First-principles data

ordered Cs₀.₅Li₀.₅F in I4/mcm, #140 was studied in DFT (r2SCAN), where its bulk modulus K equals 19 GPa. MnCo₂Ga₅ in R3̄m, #166 was studied in DFT (r2SCAN), where its computed E_gap equals 0.0 eV. CrP2O7 in P21 was studied in r²SCAN+U, where its modulus of rigidity (G) equals 46 GPa and its modulus of elasticity equals 112 GPa. Within r²SCAN+rVV10, Ag₅BiSeS₃ in P2₁, #4 is found to have a density ρ of 7.25 g cm⁻³, a decomposition energy ΔEd (compound minus competing phases) of 1 meV atom⁻¹ and a cohesive energy of 3.23 eV per atom. Within DFT (r2SCAN), CaMgO2 in P4/mmm is found to have a heat of formation of -2.7 eV per atom. Within DFT (r2SCAN), LiMgH₃ in R3c, #161 is found to have a total magnetic moment per atom of 0.0 Bohr magnetons per atom. Within DFT (r2SCAN), Mg₂Rh₅AlB₂ in P4/mbm, #127 is found to have a modulus of rigidity (G) of 103 GPa and a modulus of elasticity of 264 GPa. ordered Ge₀.₇₅Si₀.₂₅O₂ in Cmmm, #65 was studied in HSEsol, where its computed min. direct gap equals 4.74 eV, its density ρ equals 5.95 g cm⁻³ and its decomposition energy ΔEd (compound minus competing phases) equals 36 meV atom⁻¹. Within DFT (r2SCAN), TiNbSn₂ in C2, #5 is found to have a density ρ of 7.74 g cm⁻³, a decomposition energy ΔEd (compound minus competing phases) of 23 meV atom⁻¹, a cohesive energy of 4.66 eV per atom and a DOS(EF) of 0.38 per eV per atom. Within DFT (r2SCAN), BaNiC in C2/m, #12 is found to have a computed E_gap of 0.0 eV. Within DFT (r2SCAN), WCu₃ in Fm3̄m, #225 is found to have a heat of formation of 0.5 eV per atom. ordered InTe₀.₅Se₂.₅ in P1, #1 was studied in r²SCAN+rVV10, where its computed E_gap equals 0.0 eV. Within r²SCAN+rVV10, BiCu₃O₄ in Ibam, #72 is found to have a heat of formation of -0.8 eV per atom. MnZrO₃ in R3c, #161 was studied in hybrid DFT (HSE06), where its computed E_gap equals 4.5 eV. Within r²SCAN+rVV10, MgMnFeS₃ in P4/nmm, #129 is found to have a mean atomic volume of 19 Å³ per atom. Within DFT (r2SCAN), Hf₅Nb₃ in Immm, #71 is found to have a mean atomic volume of 21 Å³ per atom. Zr2VCrAs2 in Pmc21 was studied in DFT (r2SCAN), where its total magnetic moment per atom equals 0.2 Bohr magnetons per atom. Zr₂CrGe₂C in R3̄m, #166 was studied in DFT (r2SCAN), where its bulk modulus K equals 125 GPa. Within r²SCAN+U, LaThMo₂O₇ in Imma, #74 is found to have a total magnetic moment per atom of 0.5 Bohr magnetons per atom. Co₂Sn₂Ge in P3̄m1, #164 was studied in DFT (r2SCAN), where its density ρ equals 8.13 g cm⁻³, its decomposition energy ΔEd (compound minus competing phases) equals 71 meV atom⁻¹, its cohesive energy equals 3.94 eV per atom and its DOS(EF) equals 0.34 per eV per atom. A (010) slab of GaTi₂SbO₈ in P2/c, #13 was studied in DFT (r2SCAN), where its surface energy γ equals 1.3 J m-2. Within r²SCAN+rVV10, Ir₃In₃B in P6̄2m, #189 is found to have a mean atomic volume of 17 Å³ per atom. GaGeNbO₆ in P321, #150 (spin-restricted) was studied in r²SCAN+U, where its heat of formation equals -2.4 eV per atom. Within DFT (r2SCAN), Al₂RuO₆ in Pbcn, #60 is found to have a heat of formation of -2.2 eV per atom. Within r²SCAN+U, FePO₄ in I4̄, #82 is found to have an average potential for lithium uptake down to 1.5 V of 2.70 V, a specific capacity for lithium down to 1.5 V of 533 mAh/g, a ΔV/V (Li half-cell, discharged to 1.5 V) of -11 % and a proportion of total capacity available from complete Fe reduction of 100 %. Within r²SCAN+DMFT at 600 K with a fixed double counting, Th₂MnCoC₂H₂ in P4₂/mnm, #136 (double counting: fixed, bands: r2scan, kelvin: 600) is found to have a magnetic-ion character at the poorer band edge in DMFT, set to 0 if gapless or if a wide band determines the gap of 0.00 %. Within DFT (r2SCAN), Co₄Rh₄IrBe₃ in P4/mmm, #123 is found to have a density ρ of 10.51 g cm⁻³, a decomposition energy ΔEd (compound minus competing phases) of 24 meV atom⁻¹ and a DOS(EF) of 0.64 per eV per atom. CrHfTiO₇ in R3̄, #148 was studied in r²SCAN+rVV10, where its heat of formation equals -2.8 eV per atom. MgAl₂GeO₆ in P2₁/c, #14 was studied in DFT (r2SCAN), where its mean atomic volume equals 10 Å³ per atom. Within DFT (r2SCAN), MoCo in P2₁/m, #11 is found to have a modulus of rigidity (G) of 98 GPa and a modulus of elasticity of 257 GPa. Within r²SCAN+U, CsCr₃O₈ in P3̄, #147 is found to have a bulk modulus K of 21 GPa. Within DFT (r2SCAN), ScNi in Pm3̄m, #221 is found to have a bulk modulus K of 117 GPa.